4H-SiC, Ru interstitial defect, in its lowest form at each charge | HSE06 (remark: not checked against measurements) | lowest diagonal component of the elastic dipole tensor in its principal axes, for charge state +1 and a Fermi level at the valence band edge (positive if it swells the crystal) 10.4 eV | P2 (principal elastic dipole components ordered P1 ≤ P2 ≤ P3, positive = expansive), q = +1, EF = E_VBM 19.6 eV | elastic dipole tensor, max. principal value (q = +1, EF at VBM, > 0 for expansion) 25.7 eV